{"compound": "β-Ga2O3", "space_group": "C2/m", "system": "Se on O's site, charge +3, spin 1/2, on the O site with 3 Ga at a mean 1.91 Å, about C1 symmetry, nucleus: O with 3 Ga at 1.81 to 1.94 Å, 2.98 Å from the atom with the most spin", "method": "r2SCAN on HSE06 geometries", "remark": "this charge is never the stable one", "¹⁷O NQCC [MHz]": 6.23, "atomic spin population (Voronoi partitioning) [electrons]": 0.041}
{"compound": "(2×1) phase of Cl-covered Ge(001)", "system": "reaction P(SiH3)3(g) + Cl* → P(SiH3)2* + SiH3Cl(g) (exchange with a surface group; the two bonds swap partners) at a surface Ge atom, 2.56 nm² cell", "method": "HSE06-D3(BJ)//r2SCAN+rVV10", "remark": "not checked against measurements", "E(separated products) − E(separated reactants) [eV]": -0.73, "energy change from separated reactants to products still adsorbed on the surface [eV]": -0.68}
{"compound": "bare (100) face of Si₀.₅Ge₀.₅ reconstructed into a p(2×2) pattern of tilted dimers", "system": "one impact of a neutral 50 eV Ar atom, incident along the normal, on a line that passes 0.68 Å from Ge 4.4 Å below the top and 1.25 Å from Si 5.8 Å below the top, slab at 0 K, depths below the host's highest atom, negative above it", "method": "r2SCAN molecular dynamics", "remark": "one trajectory, not a mean", "nearest-neighbor distance dNN of the projectile at 536.8 fs [angstrom]": 2.74}
{"compound": "ZrB2", "space_group": "P6/mmm", "system": "Sb migration by the interstitial mechanism", "method": "PBEsol on r2SCAN geometries", "remark": "not checked against measurements; may not be converged with the cell's size", "dissolution energy of Sb at the rate-limiting saddle point (reference: bulk antimony) [eV]": 15.99}